First-principles data

| compound | symmetry | system | method | remark | result |
|---|---|---|---|---|---|
| diamond cubic Si | Fd-3m | Au on Si's site next to N on Si's site, charge +1, Cs symmetry, local vibrational mode: the highest of 2 | PBEsol at r²SCAN's lattice | - | harmonic wavenumber (64-site cell, one k-point) 627 cm-1 |
| amorphous SiO2 with 4.1 OH per nm² | - | band of the antisymmetric Si-C stretch of CH3 bonded to Si (mixed with the rock of CH3 bonded to Si; skeletal bend at Si bonded to two C, N and O; one mode per cell) at the reacting site before the step O-H* + O-SiMe2(NMe2)* → (O)2SiMe2* + HNMe2 (earlier: SiMe2(NMe2)2 binds at O-H and loses NMe2 as HNMe2), 1.5 nm² cell | PBEsol | such values missed their lab check in r2SCAN+rVV10; one small patch, and a learned potential made the glass | harmonic wavenumber 790 cm-1 |
| hydroxylated m-HfO₂(1̄11) with 2.3 terminal and 2.3 bridging OH groups per nm² | - | band of the antisymmetric C-H stretch of CH3 bonded to N (the higher in wavenumber of 2 such; 2 modes per cell) at the reacting site after the step O-H* + SiMe2(NMe2)2 → O-SiMe2(NMe2)* + HNMe2, computational cell 1.3 nm² in area | rev-vdW-DF2 | such values missed their lab check in r2SCAN+rVV10; the product may have lower forms | harmonic wavenumber (intensity-weighted mean) 3045 cm-1 |
| 4H-SiC | - | defect pair of a N interstitial and an O interstitial, 4H polytype, charge +1, Cs symmetry, local vibrational mode: the 3rd highest of 5 found about its light atoms, shared by the defect's N and O | RPBE at r²SCAN's lattice | - | harmonic wavenumber 1006 cm-1 |
| beta-Si3N4 | P63/m | C on Si's site next to a vacancy of N, charge +1, Cs symmetry, local vibrational mode: the 2nd highest of 2 | PBEsol at r²SCAN's lattice | - | harmonic wavenumber 1226 cm-1 |
| 2H-AlN | - | defect pair of a missing Al atom and a H interstitial, charge -2, Cs symmetry, local vibrational mode: the 2nd highest of 3, a bend or wag of H across its bond to N | RPBE at r²SCAN's lattice | - | harmonic wavenumber 988 cm-1 |
| wurtzite GaN | - | interstitial N, charge 0, Cs symmetry, local vibrational mode: the 2nd highest of 4, mostly of atoms other than the defect's N | HSE06 at r²SCAN's lattice | - | harmonic wavenumber 791 cm-1 |
| chlorinated α-Al2O3(0001), with 5.1 terminal Cl and 5.1 bridging OH per nm² | - | band of the antisymmetric Al-O stretch of OH bonded to three Al (mixed with the skeletal bend at OH bonded to three Al; motion of the slab's own bonds; 7 modes per cell), computational cell 1.4 nm² in area | r²SCAN+rVV10 | such values missed their lab check in r2SCAN+rVV10 | harmonic wavenumber (intensity-weighted mean) 646 cm-1; harmonic wavenumber with D in place of H 632 cm-1 |